Computed values

Cu adatom on a freestanding 2H-WS<sub>2</sub> monolayer
functional: HSE06 hybrid DFT
remark: such sites, shapes and spins missed their lab check
height of the Cu atom above the outermost atomic plane (q = 0): 1.45 Å
Q<sub>B</sub>(Cu) at q = 0: 0.34 e
M<sub>tot</sub> (spin only, q = -1): 0.0 μB
separation between the Cu atom and its closest neighbour, S, for q = -1: 2.46 Å
height of the Cu atom above the outermost atomic plane (q = -1): 1.73 Å
Q<sub>B</sub>(Cu) at q = -1: 0.15 e

an adatom of Cu on free-standing monolayer 2H-MoSe2
functional: HSE06 hybrid DFT
remark: such sites, shapes and spins missed their lab check
height of the Cu atom above the outermost atomic plane (q = 0): 1.37 Å
Q<sub>B</sub>(Cu) at q = 0: 0.34 e
M<sub>tot</sub> (spin only, q = -1): 0.0 μB
separation between the Cu atom and its closest neighbour, Se, for q = -1: 2.53 Å
height of the Cu atom above the outermost atomic plane (q = -1): 1.76 Å
Q<sub>B</sub>(Cu) at q = -1: 0.11 e